DFT results

According to r²SCAN, the (213̄0) surface plane of Lu-Ni-Al compound LuNiAl in P6̄2m (spin polarization neglected) has a surface energy γ of 1.69 J/m².
According to r²SCAN, the (100) surface plane of TiIrGe (titanium iridium germanide) in Pnma has a surface energy γ of 1.77 J/m².
According to r2SCAN+rVV10, the (101) surface plane of Cu₃SnTe₄ (copper tin telluride) in I4̄2m has a surface energy γ of 0.55 J/m².
At the r2SCAN+U level, NiGeTeO₆ (110) in P4₂nm shows a surface energy γ of 1.27 J/m².
According to r²SCAN, the (110) surface plane of La₃AlO₆ (lanthanum aluminum oxide) in Cmc2₁ has a surface energy γ of 0.89 J/m².
At the r²SCAN level, the (101̄0) surface plane of Hf₄GaC₂ (hafnium gallium carbide) in P6₃/mmc shows a surface energy γ of 2.18 J/m².
According to r²SCAN, the (111) surface of Ca2Nb2O7 in Fd-3m (remark: may be polar) has a surface energy γ of 1.86 J/m².
According to r²SCAN, Mg₂ZnSe₂S (100) in Cmc2₁ has a surface energy γ of 0.49 J/m².
According to r2SCAN+rVV10, the (111) surface of GaAl2N3 in Cm has a surface energy γ of 2.44 J/m².
At the r²SCAN level, ZrCuGeAs (111) in P4/nmm shows a surface energy γ of 1.37 J/m².
According to r²SCAN, the (001) surface plane of Zr₄TiN₅ (zirconium titanium nitride) in I4/m has a surface energy γ of 1.52 J/m².
At the r2SCAN+rVV10 level, the (331) surface of zinc-blende GaN in F-43m (remark: may be polar) shows a surface energy γ of 2.88 J/m².
At the r²SCAN level, the (11-20) surface of Mn3FeSi4 in R3 shows a surface energy γ of 1.78 J/m².
At the r²SCAN level, the (11-22) surface of Lu5Ga3 in P63/mcm shows a surface energy γ of 1.18 J/m².
According to r2SCAN+rVV10, ZB GaAs (110) has a surface energy γ of 0.86 J/m². When it is measured, the surface energy is 0.86 J/m² (zinc-blende, (110) face).
According to r²SCAN, the (0001) surface of Mn4FeGa3 in P-31m has a surface energy γ of 1.46 J/m².
According to r²SCAN, the (0001) surface plane of Cr₂O₃ (chromium oxide) in R3̄c has a surface energy γ of 1.87 J/m².
At the r²SCAN level, the (133̄) surface plane of Mg₂CdSe₃ (magnesium cadmium selenide) in Cc shows a surface energy γ of 0.49 J/m².
According to r²SCAN, Hf₃GeO₈ (110) in I4̄2m has a surface energy γ of 1.65 J/m².
At the r²SCAN level, Ti₄GeSi₇ (012) in I2₁2₁2₁ shows a surface energy γ of 1.85 J/m².
According to r²SCAN, the (111) surface plane of Pm₂YSi₂ (promethium yttrium silicide) in P4/mbm has a surface energy γ of 1.26 J/m².
At the r²SCAN level, D03 Fe₃Ga (210) shows a surface energy γ of 2.00 J/m².
According to r²SCAN, the (103) surface plane of BaCu₂O₂ (barium copper oxide) in I4₁/amd has a surface energy γ of 0.73 J/m².
At the r²SCAN level, NaCa₄B₃N₆ (211) in Im3̄m shows a surface energy γ of 1.02 J/m².